Within r²SCAN, hexagonal TmPtIn in #189 (remark: 4f levels left out) is found to have a calculated band gap of 0.0 eV.

cubic Ca3LaAu4 in #229 was studied in r²SCAN, where its mean Bader basin volume (Ca) equals 13.9 Å³, its mean Bader basin volume (La) equals 22.0 Å³ and its mean Bader basin volume (Au) equals 32.7 Å³.

AgPdSe4 in P2/m was studied in r²SCAN, where its nearest neighbours (Se–Se) equals 2.37 Å, its nearest neighbours (Pd–Se) equals 2.51 Å and its nearest neighbours (Ag–Se) equals 2.57 Å.

Within r2SCAN+rVV10, NbS2Br2 in C2/m is found to have an electron mass within layers of 1.0 m_e, an electron density of states mass of 1.3 m_e, an effective density of conduction states at 300 K of 3.9e+19 per cm³, a distance to the next conduction band of 0.49 eV, a hole mass of 2.9 m_e and a hole mass within layers of 4.2 m_e.

Within r2SCAN+rVV10 shifted to the HSE06 gap, monoclinic C4H6CuO6 in #14 is found to have an onset of direct absorption at 1 per μm of 4.65 eV, a calculated onset above band gap of 0.27 eV, an onset of direct absorption at 10 per μm of 4.71 eV, a direct absorption at 589 nm of 0.00 per μm and an efficiency of an ideal solar cell 0.5 μm thick by direct absorption of 0.0 %.

tetragonal Sr2Zn3Ga4Ge in #115 was studied in r²SCAN, where its mean Bader charge (Sr) equals 1.37 e, its mean Bader charge (Zn) equals -0.28 e, its mean Bader charge (Ga) equals -0.33 e and its mean Bader charge (Ge) equals -0.57 e.

InWO4 in P21/c was studied in r2SCAN+U, where its elastic constant (C44) equals 145 GPa, its elastic constant (C55) equals 85.0 GPa, its elastic constant (C66) equals 140 GPa, its elastic constant (C15) equals 31.2 GPa, its elastic constant (C25) equals -14.4 GPa and its elastic constant (C35) equals 12.6 GPa.

Ti4GeC3 MAX phase was studied in r²SCAN, where its states at the Fermi level equals 0.30 per eV per atom.

orthorhombic perovskite SmScO3 was studied in r2SCAN shifted to the HSE06 gap (remark: 4f levels left out), where its onset of direct absorption at 1 per μm equals 6.32 eV, its calculated onset above band gap equals 0.09 eV, its onset of direct absorption at 10 per μm equals 6.62 eV, its direct absorption at 589 nm equals 0.00 per μm and its efficiency of an ideal solar cell 0.5 μm thick by direct absorption equals 0.0 %.

Within r2SCAN+rVV10, orthorhombic Ag3NbTe2S2 in #35 is found to have an electron density of states mass of 1.3 m_e, an effective density of conduction states at 300 K of 3.7e+19 per cm³, a distance to the next conduction band of 0.36 eV, a hole mass of 0.56 m_e, a hole density of states mass of 0.60 m_e and an effective density of valence states at 300 K of 1.2e+19 per cm³.

Within r2SCAN+rVV10 shifted to the HSE06 gap, monoclinic C8H17N3O4S2 in #4 is found to have a refractive index at long wavelengths of 1.63, an electronic permittivity of 2.65, a refractive index at 589 nm of 1.64, a birefringence at long wavelengths of 0.063, a birefringence at 589 nm of 0.068 and a Abbe number of 53.

Hf2ZnSb3 in P-4m2 was studied in r²SCAN, where its absorption of a small sphere in water (400 to 700 nm) equals 12 μm²/μm³ and its absorption of a small sphere in water (700 to 1350 nm) equals 6.7 μm²/μm³.

monoclinic Pt2SnBi2 in #11 was studied in r2SCAN+rVV10, where its electrons per atom (filled shells, Bi 6s) equals 1.9, its band centre from the Fermi level (filled shells, Bi 6s) equals -10.98 eV, its electrons per atom (filled shells, Bi 6p) equals 3.1 and its band centre from the Fermi level (filled shells, Bi 6p) equals -3.06 eV.

Within r²SCAN, rhombohedral LiIn2PaS6 in #146 is found to have an electron density of states mass of 11 m_e, an effective density of conduction states at 300 K of 8.8e+20 per cm³, a distance to the next conduction band of 0.05 eV, a hole mass of 2.2 m_e, a hole density of states mass of 9.3 m_e and an effective density of valence states at 300 K of 7.2e+20 per cm³.

monoclinic CoGaSn in #12 was studied in r²SCAN, where its shear modulus equals 57.5 GPa, its Young's modulus equals 145 GPa, its Poisson ratio equals 0.26, its density equals 8.43 g/cm³, its hydrostatic bulk modulus equals 97.9 GPa and its universal anisotropy index equals 0.82.

Ba3TaP3O in Pnma was studied in r2SCAN+rVV10, where its volume equals 30 Å³/atom.